First-principles data

Q: What does r2SCAN+D4 give for 3R-WS2 (#160)?
A: The sliding barrier ΔE_slide is 1.49 meV/Å² and the sliding energy barrier (higher value if there are two interlayer gaps) is 1.49 meV/Å².

Q: What does DFT-HSE06 give for CsPb10ScHfO24 (#8)?
A: The calculated energy band gap is 1.9 eV.

Q: What does the study of adsorption in HSE06+D4 (starting from r2SCAN's structures) give for a rhombohedral LaFeO3(10-14) slab?
A: The ΔE_ads(OH) at the HSE06-D4 level is 0.62 eV.

Q: What does DFT-r2SCAN give for NbSi2 (#63)?
A: The volumetric mass density is 5.50 g/cm³, the energy relative to the most stable decomposition products is 134 meV atom⁻¹, the cohesion energy is 5.65 eV/atom and the DOS(E_F) is 0.38 per eV per atom.
In experiments on NbSi2 (hexagonal, P6222), the density is 5.5 g/cm³.

Q: What does DFT-r2SCAN give for a NbV3O10(001) slab (#4)?
A: The surface energy is 0.4 J m-2.

Q: What does DFT-HSE06 give for ordered Rb0.5Li0.5O (#62)?
A: The calculated minimum direct band gap is 4.42 eV and the calculated E_g (with SOC) is 4.42 eV.

Q: What does DFT-r2SCAN give for V5Ru (#65)?
A: The mean E_vac for a set of vacancies is 2.98 eV.

Q: What does DFT-r2SCAN give for Na2Th2Ir5Si5 (#129)?
A: The shear elastic modulus is 43 GPa and the Young modulus is 107 GPa.

Task: estimate the r2SCAN, Reuss's bound at 300 K result for NbMnCo2 (Fm-3m).
Answer: B_R (300 K, r2SCAN) 181.3 GPa

Q: What does r2SCAN, against HSE06's band edges give for hydrogen in an interstitial position (H_i) in Na4NbAlAs4 (#23)?
A: The position of the defect's donor level below E_CBM is 0.48 eV, the acceptor ionization energy is 0.70 eV, the deepest defect level measured from the nearest band edge is 0.48 eV and the H⁺ interstitial formation energy at the top of the valence band (chemical potential from H2 gas) is 0.87 eV.

Q: What does DFT-r2SCAN give for Sr3MgTa2O9 (#14)?
A: The magnetic moment per atom is 0.0 μ_B/atom.

Task: estimate the DFT-r2SCAN result for Sc3Fe5Co (#164).
Answer: bulk elastic modulus 130 GPa

Task: estimate the DFT-r2SCAN result for chalcopyrite LiInTe2 (I-42d).
Answer: bulk elastic modulus 26 GPa

Q: What does DFT-r2SCAN give for Sn3VMo3SbO16 (#35) (remark: with most of the surface rearranged)?
A: The elongation of the crystal's equilibrium form is 1.01, the flatness of the equilibrium crystal shape is 1.16, the largest {hkl} Wulff area fraction is 48 %, the Wulff-averaged surface energy is 0.99 J m-2, the 5 nm particle formation energy is -1.867 eV/atom and the sphericity Ψ of the equilibrium particle shape is 0.93.

Task: estimate the DFT-r2SCAN result for Ba2CdAs2 (Ibam).
Answer: volumetric mass density 5.42 g/cm³, energy relative to the most stable decomposition products 37 meV atom⁻¹ and cohesion energy 3.30 eV/atom

Q: What does DFT-PBEsol give for AgHf8C4Br8 (#164)?
A: The volumetric mass density is 8.84 g/cm³, the energy relative to the most stable decomposition products is 116 meV atom⁻¹ and the DOS(E_F) is 0.40 per eV per atom.